formula; space group; case; theory; remark; result
ordered Ba0.5Sr1.5TiO4; P4mm, #99; -; HSE06; -; net magnetic moment 0.00 μB per atom
As2S9; C2221; (010) surface; r²SCAN+rVV10; -; ionization potential 6.02 eV
CeP2Ru2; I4/mmm, #139; -; r2SCAN; the magnetic order is undecided; "largest atomic moment 0.71 μB; magnetisation 0.09 T; size of the spin polarisation at Fermi level 30 %; lead of parallel spins over the best other order 2 meV per magnetic atom"
ordered Cs0.5Li0.5Sn; P6_3/mmc, #194; -; r²SCAN+rVV10; -; volume 37.2 Å³ per atom
LaO6PbRhTi; Pc, #7; -; HSE06; -; calculated least direct gap 2.76 eV
Na2TaW5N8; P-6m2; (0001) surface, slab: large; RPBE; -; adsorption energy of O by RPBE -0.04 eV
ZrZn3; P63/mmc; temperature: 1000; PET-MAD corrected by r²SCAN, by classical dynamics at 300 K; -; linear thermal expansion at 300 K in dynamics under a potential corrected by DFT 14.7 10⁻⁶/K
AcCu3; Immm, #71; (1 3 0) slab; r²SCAN+rVV10; -; surface energy 1.14 J/m²
CuKTe; P6_3/mmc, #194; light: sun, lifetime: 1, gap: HSE06, bands: semilocal; AMSET (on r²SCAN's bands); -; "mobility of electrons in the cell 272.5 cm²/(V s); mobility of holes in the cell 104.2 cm²/(V s)"
CuAu-ordered In0.5Al0.5As; P-4m2, #115; -; HSE06; -; "calculated least direct gap 1.46 eV; calculated band gap with spin-orbit coupling 1.35 eV; density 4.75 g/cm³; energy above competing phases 14 meV/atom"
SiWY; P4/nmm, #129; -; r2SCAN; -; "density 8.58 g/cm³; energy above competing phases 112 meV/atom; cohesive energy 6.07 eV/atom; states at Fermi level 0.46 per eV per atom"
Nd7ThRu8O24; Pm; -; r2SCAN; "4f moments left out; the magnetic order is undecided"; net magnetic moment 0.17 μB per atom
Ga8Te3S5; R3m; -; optB86b-vdW; -; volume 25.3 Å³ per atom
B2InMoNb; Immm, #71; -; r²SCAN+rVV10; -; net magnetic moment 0.00 μB per atom
KMn8O16; P4/n, #85; -; PBEsol; -; "largest atomic moment 2.20 μB; magnetisation 0.00 T; size of the spin polarisation at Fermi level 0.00 %; lead of parallel spins over the best other order -90 meV per magnetic atom"
Ga2PtSc; Cmcm, #63; (0 1 0) slab; r2SCAN; -; work function 3.79 eV
Ag3VTe4; P-43m; -; r²SCAN+rVV10; -; "density 5.82 g/cm³; energy above competing phases 102 meV/atom; cohesive energy 3.18 eV/atom"
Ba2Nb2O7; Cmc2_1, #36; -; PBEsol; -; bulk modulus 84 GPa
Ge6PtSc2; Cmmm, #65; (0 1 0) slab; r2SCAN; -; surface energy 1.16 J/m²
Cu6Hg3S12Sb4; R3, #146; -; HSE06; -; net magnetic moment 0.00 μB per atom
Co2FeTi; P4/mmm, #123; -; r2SCAN; -; "shear modulus 100 GPa; Young's modulus 252 GPa"
ordered BiHf17.5Ti5.5O48; Cm, #8; -; r2SCAN; -; volume 11.1 Å³ per atom
LiMg26Se26I; F-43m; -; PBEsol; -; volume 26.4 Å³ per atom
As8Ba12Mg2Se4Zr; P2, #3; -; r²SCAN+rVV10; -; net magnetic moment 0.00 μB per atom